Ti4Os3Be (P4/mmm), (104) surface | r²SCAN | E_vac − E_F 4.55 eV
HfZnAl (Imma) | OFR2 | ΔE_f -0.41 eV/atom
CuMn2O6 (Pnnm), double counting: following, bands: r2scan, kelvin: 600 | r2SCAN+DMFT at 600 K, paramagnetic | E_g (DMFT, paramagnetic) 0.0 eV | maximum single-axis long-lived local moment of the paramagnetic phase from DMFT 2.50 μB | max. local √⟨m_z²⟩ (DMFT) 2.87 μB
SrAu3Ga4 (P4/mmm), (101) surface | r²SCAN | E_vac − E_F 3.33 eV
perovskite gadolinium orthogallate | PET-OMat corrected by r2SCAN, by classical dynamics | mean linear thermal expansion coefficient from 300 to 1200 K by molecular dynamics with a DFT-corrected potential 11.6 ppm/K
ZrMn6Ga2Sn4 (P6/mmm) | r²SCAN | bulk modulus K 80 GPa
Ti10Ga3Sb3 (P-62m) | PBEsol+DMFT at 600 K with a fixed double counting, paramagnetic | DMFT gap in the paramagnetic phase 0.0 eV | DMFT mass renormalization 1.29 | Sommerfeld parameter γ per f.u. in dynamical mean-field theory (DMFT) 38.2 mJ/(mol K²) | max. local √⟨m_z²⟩ (DMFT) 1.68 μB | maximum single-axis long-lived local moment of the paramagnetic phase from DMFT 0.23 μB
Zr2NbC3 (Immm) | PBEsol+DMFT at 600 K with a fixed double counting, paramagnetic | DMFT gap in the paramagnetic phase 0.0 eV | DMFT mass renormalization 1.03 | Sommerfeld parameter γ per f.u. in dynamical mean-field theory (DMFT) 4.0 mJ/(mol K²) | max. local √⟨m_z²⟩ (DMFT) 1.65 μB | maximum single-axis long-lived local moment of the paramagnetic phase from DMFT 0.03 μB
Ta6Ga5 (P6_3/mmc) | r²SCAN | ε at σ_max in tension 20 % | ideal strength under tension parallel to c 22.7 GPa
CaCu3Ni4O12 (Im-3) | r2SCAN+DMFT at 600 K, paramagnetic | max. local √⟨m_z²⟩ (DMFT) 1.26 μB | maximum single-axis long-lived local moment of the paramagnetic phase from DMFT 0.35 μB | DMFT gap in the paramagnetic phase 0.0 eV
Ti5As3 (P6_3/mcm) | r²SCAN | bulk modulus K 138 GPa
Li4SrP2 (R-3m) | HSE06 | calculated smallest direct band-gap energy E_g,dir 2.47 eV
NaMn2O4 (Pnma) | r²SCAN | maximum local moment m_max 3.16 μB | magnetization 0.00 T | magnetic energy difference ΔE = E_other − E_FM (lowest-energy other order) -20 meV per magnetic atom
CrNb4S8 (P6_3/mmc) | r2SCAN+rVV10 | ΔE_f -1.33 eV/atom
Zr2IrAl3 (R-3m), (01-15) surface | r²SCAN | specific surface energy 2.06 J m-2
Mg2Si5N8 (Cc) | r²SCAN | ΔE_f -1.27 eV/atom
LaNi4Ga (P-6m2), (30-31) face, no spin | r²SCAN | specific surface energy 1.65 J m-2
Ca3Al2P4 (C2/c) | r²SCAN | ρ 2.47 g/cm3 | formation energy ΔE_cp relative to the most competing phases -35 meV per atom | atomisation energy per atom 4.19 eV/atom; vs lab value: density = 2.474 g/cm³ (monoclinic, 200 K, calculated from X-ray cell)
LaRhIn (P-62m), no spin | r²SCAN | ΔE_f -0.81 eV/atom
HfTi5N4 (C2/m) | r²SCAN | modulus of elasticity in shear 126 GPa | Young's modulus 315 GPa
Sc2ZrWO8 (I-4) | DD-r2SCANH with spin-orbit coupling | offset of the lowest direct gap above the band gap computed with DD-r²SCANH 0.18 eV
SrZn2P2 (P-3m1) | r²SCAN | ρ 4.55 g/cm3 | formation energy ΔE_cp relative to the most competing phases -101 meV per atom
Mn3Pt (P6_3/mmc) | r²SCAN | modulus of elasticity in shear 66 GPa | Young's modulus 167 GPa
TiPd3Pt4 (I4/mmm) | a calculation of the electrons' pair interaction (RPA screening on LDA's bands) | Fermi-surface-averaged screened Coulomb interaction μ 0.59